DFT results

r2SCAN+rVV10 predicts that Be and Zr co-doped wurtzite GaN (4.17% and 4.17% of cation sites, respectively) (fully relaxed, single Ga₄₄Be₂Zr₂N₄₈ SQS, single domain) (remark: this method missed its lab check) has a piezoelectric charge coefficient (d33) of 3.2 pm/V, a piezoelectric charge coefficient (d31) of -1.6 pm/V, a piezoelectric charge coefficient (d15) of -3.2 pm/V and a d33,f (clamped film, along c) of 2.30 pm/V.

GGA-PBEsol gives Mg and W co-doped wurtzite GaN (12.5% and 4.17% of cation sites, respectively) (fully relaxed, single Ga₄₀Mg₆W₂N₄₈ SQS, single domain) (remark: the same calculation in r2SCAN+rVV10 missed its lab check) a piezoelectric charge coefficient (d33) of 4.3 pm/V, a piezoelectric charge coefficient (d31) of -1.9 pm/V, a piezoelectric charge coefficient (d15) of -3.2 pm/V and a d33,f (clamped film, along c) of 3.08 pm/V.

r²SCAN predicts that polar orthorhombic (Pca21) Hf0.5Zr0.5O2 with Mg on 3.12% of the cation sites, compensating vacancies on 1.56% of the O sites and uncompensated vacancies on 1.56% of the O sites (stress-free, one quasi-random Zr16Hf15MgO62 cell, single domain, axis 1 the long one and 3 along the polarization as counted from fluorite) (remark: not checked against measurements) has a piezoelectric charge coefficient (d33) of -1.4 pm/V, a piezoelectric charge coefficient (d31) of -2.3 pm/V, a piezoelectric charge coefficient (d32) of -2.2 pm/V, a piezoelectric charge coefficient (d15) of -0.8 pm/V, a piezoelectric charge coefficient (d24) of 12.0 pm/V and a d33,f (clamped film, along c) of -2.72 pm/V.

r²SCAN predicts that Na and B co-doped wurtzite ZnO (8.33% and 8.33% of cation sites, respectively) (fully relaxed, single Zn₄₀Na₄B₄O₄₈ SQS, single domain) (remark: the same calculation in r2SCAN+rVV10 missed its lab check) has a piezoelectric charge coefficient (d33) of 15.0 pm/V, a piezoelectric charge coefficient (d31) of -6.8 pm/V, a piezoelectric charge coefficient (d15) of -12.1 pm/V and a d33,f (clamped film, along c) of 7.93 pm/V.